{"compound": "Al on In's site with added H near the interface of amorphous Al2O3 on bixbyite In2O3(001)", "system": "3.7 Å into the bixbyite In2O3 from interface 1", "method": "HSE06", "remark": "one site in one model; shallow levels aren't counted", "stable charge across the gap of bixbyite In2O3 [e]": 1}